Computed values

At the RPBE on rescaled r2SCAN geometries level, a freestanding (0001) thin film (t = 0.64 nm) of hexagonal Ru (space group #194) (3 atomic layers, 300 K, current along [11-20]) (remark: not checked against measurements) shows a ballistic conductance per width (Fermi level shifted by -0.2 eV) of 11.7 G₀/nm, a ballistic conductance per width (Fermi level shifted by -0.1 eV) of 12.1 G₀/nm, a ballistic conductance per width (Fermi level shifted by +0.1 eV) of 13.6 G₀/nm and a ballistic conductance per width (Fermi level shifted by +0.2 eV) of 14.0 G₀/nm. According to GGA-PBEsol, Sr4Ti3O10 in the Ruddlesden-Popper structure with 1 substitutional Hf on the Ti sublattice per 2-formula-unit cell (stress-free, space group C2/m) (remark: not checked against measurements) has a calculated band gap of 1.92 eV. At the r2SCAN+rVV10 level, an adsorbed Ru monomer on C-modified Cu(100) (¼ ML C) (remark: the adatom is metastable, as it's lower once it enters or rearranges the surface; the added element's arrangement is assumed) shows a distance to the nearest C atom (at its lowest site) of 1.78 Å, a height above the clean surface's outermost atom (at its lowest site) of 1.40 Å, a Bader charge (at its lowest site) of 0.20 e and a magnitude of its Hirshfeld spin moment (at its lowest site) of 0.00 μB. According to RPBE, Si segregated at the Σ3 (112)[1-10] symmetric tilt grain boundary in fcc Rh (one solute atom per 0.71 nm²) (remark: only its sign in r2SCAN was checked against measurements) has a Rice-Wang change in the work of separation per solute atom (negative if embrittling) (solute left where the cleavage finds it) of -0.27 eV.